Simulation summary

low-density amorphous structure of InGaZnO₄ at 5.24 grams per cubic centimetre, O atom (bonded to 2 In and 2 Zn; 2.70 Å from the defect) at an O vacancy holding one H (charge -1; as H on metal; the missing O was bonded to 2 In and 1 Ga; nearest metals In at 1.6 Å, In at 2.0 Å, In at 2.9 Å, In at 3.5 Å and Ga at 3.5 Å) by LAK on r²SCAN geometries (remark: such values missed their lab check; a learned potential made the glass; metals trap two of the electrons, and in HSE06 such forms are almost never as stable as charge +1) → quadrupole coupling C_Q of ¹⁷O -2.15 MHz